Computed values

According to r2SCAN, TiTaRu2 (space group Fm-3m) has a net spin moment of 0.00 μB/atom. At the r2SCAN level, MgNi2Sn (space group Fm-3m) shows a net spin moment of 0.00 μB/atom. According to r2SCAN, SrHf5N7 (space group Cmcm) has a net spin moment of 0.00 μB/atom. At the r2SCAN+rVV10 level, Ti2CN (space group R-3m, no. 166) shows a net spin moment of 0.00 μB/atom. According to r2SCAN, YAgSn (space group P-62m, no. 189) has a net spin moment of 0.00 μB/atom. According to r2SCAN+rVV10, Zn3Se2S (space group Cc, no. 9) has a net spin moment of 0.00 μB/atom. According to r2SCAN, La7Ni3 (space group P63mc) has a net spin moment of 0.00 μB/atom. According to HSE06, BaSr3Ti4O12 (space group I4mm, no. 107) has a net spin moment of 0.00 μB/atom. At the r2SCAN+U level, Ca2TiWO6 (space group P2_1/c, no. 14) shows a net spin moment of 0.00 μB/atom. According to r2SCAN+D4, HfXe15N16H16O48F32 (space group Cm, no. 8) (remark: the magnetic order is undecided) has a net spin moment of 0.02 μB/atom. At the PBEsol level, Ti5CuSn3 (space group P6_3/mcm, no. 193) shows a net spin moment of 0.00 μB/atom. According to B3LYP, PbMg8Hg7O16 (space group C2/m, no. 12) has a net spin moment of 0.00 μB/atom. According to r2SCAN, Sr2NbO3N (space group Cmcm, no. 63) has a net spin moment of 0.00 μB/atom. According to r2SCAN, TiRh5 (space group Cmmm) has a net spin moment of 0.00 μB/atom. At the r2SCAN level, LuCuW2O8 (space group P2/c, no. 13) shows a net spin moment of 0.00 μB/atom. At the HSE06 level, low-temperature V3O5 shows a net spin moment of 0.38 μB/atom. According to r2SCAN, Mg3Zr2O7 (space group I4/mmm, no. 139) has a net spin moment of 0.00 μB/atom. At the r2SCAN level, EuPb (space group P4/mmm, no. 123) shows a net spin moment of 0.00 μB/atom. According to r2SCAN+U, Pb3ZrTi2O9 (space group Pmm2, no. 25) has a net spin moment of 0.00 μB/atom. At the r2SCAN level, WTc2Si (space group Fm-3m, no. 225) shows a net spin moment of 0.00 μB/atom. At the r2SCAN level, Pt3Au7 (space group C2/m, no. 12) shows a net spin moment of 0.00 μB/atom. According to r2SCAN, CoNbO4 (space group C2/m) has a net spin moment of 0.00 μB/atom. At the HSE06 level, kagome-staircase Ni3V2O8 (remark: the magnetic order is undecided) shows a net spin moment of 0.15 μB/atom. According to r2SCAN, ErWB4 (space group Pbam, no. 55) (remark: 4f moments left out) has a net spin moment of 0.00 μB/atom.